Simulation summary

NaLi7O4 [Cm], +1% biaxial strain in the (010) plane
functional: GGA-PBEsol
longest center-to-vertex distance in the O coordination polyhedron: 2.317 Å
strain perpendicular to the (010) plane: -0.539 %